| compound | symmetry | case | method | result |
|---|---|---|---|---|
| Ba₆PN₂ | #2 | - | HSE06 hybrid DFT | electronic density of states near the Fermi level (within about 0.4 eV) 0.396 states/eV per atom |
| MnCoO₄ | #74 | Cr at the Mn position (Cr(Mn)), 1 in 4 | r2SCAN+rVV10 | M_tot per cell 15.01 μB; largest on-site spin moment 2.653 μB |